amorphous HfO2 with 6.7 OH per 100 Å² of surface, reaction O-[C4H12NSi]* + Hf(OtBu)4 → O-Hf(OtBu)3* + [C4H12NSi]OtBu (Hf(OtBu)4 = tetrakis(tert-butoxo)hafnium) at a full inhibitor layer of bis(dimethylamino)dimethylsilane (bound by SiMe2(NMe2)2 + H* → SiC4H12N* + C2H7N; 1.7 per nm²), less one molecule per cell,, 1.19 nm² cell by HSE06-D3(BJ)//r2SCAN+rVV10 (remark: not checked against measurements; one patch of a glass that a learned potential made) => reaction energy (from the separated reactants to the adsorbed products) -0.70 eV, reaction energy (from the separated reactants to the separated products) -0.05 eV
clean (0001) surface of ruthenium, reaction Hacac → acac* + H* (by O-H scission; Hacac = acetylacetone (enol)), 1.01 nm² cell by rev-vdW-DF2//r2SCAN+rVV10 (remark: not checked against measurements) => reaction energy (from the separated reactants to the adsorbed products, with the surface annealed) -2.08 eV
H-transfer step NH3(ad) + hfac(ad) → NH2(ad) + hfacH(ad) on the (211) facet of Rh, Hhfac: hexafluoroacetylacetone (enol), hfac: hexafluoroacetylacetonate by RPBE//rev-vdW-DF2 (remark: not checked against measurements) => reaction energy (each species adsorbed separately) -0.47 eV
amorphous SiO2 with 4.1 OH per nm², reaction [C4H10O3P]* + Mo(CO)6 → [C4H10O3P]Mo(CO)5* + CO at a full inhibitor layer of butylphosphonic acid (bound by BuPO3H2 + OH* → PC4H10O3* + H2O; 3.4 per nm²), less one molecule per cell,, 1.45 nm² cell by rev-vdW-DF2//r2SCAN+rVV10 (remark: not checked against measurements; one patch of a glass that a learned potential made; the separated products may be too high; the slab has a lower form) => reaction energy (from the separated reactants to the separated products) 0.20 eV
bare Mo(110), reaction WCl4* → WCl3* + Cl* (further dissociation; following WCl5 → WCl4* + Cl*; the grafted W is bonded to four Mo of the surface), 1.12 nm² cell by RPBE//r2SCAN+rVV10 (remark: not checked against measurements; other bonds change too) => reaction energy -0.41 eV
elementary step CHCHCHCHCHO* + O* → CCHCHCHCHO* + OH* on Ni(111) by rev-vdW-DF2 (remark: not checked against measurements) => reaction energy (each species adsorbed separately) 0.19 eV
RhF5* + AlH3F* → RhHF5* + AlH2F* on RhAl(110) (Al/Rh termination) by rev-vdW-DF2 (remark: this method puts whole depositions too far uphill; the surface itself rearranges) => reaction energy (each species adsorbed separately) 1.36 eV
otherwise adsorbate-free Si(001)-(2×1), reaction SiHCl2* → SiCl2* + H* (decomposition of an adsorbed fragment; the group's H moves to a surface Si atom that is three or more bonds from its site, and its Si atom bonds to a surface Si atom that is two bonds from its site) at the two atoms of one dimer (Si-SiHCl2 and Si-H), 2.36 nm² cell by rev-vdW-DF2//r2SCAN+rVV10 (remark: not checked against measurements) => reaction energy -0.85 eV